Formula	Symmetry	Case	Functional	Result
monoclinic SrMg3C8	Cm	-	r2SCAN+D4	computed bandgap energy 2.71 eV
Sc4GaAlN2	P-6m2	(11-20) surface, 4.8 Å film	HISS	work function φ 3.12 eV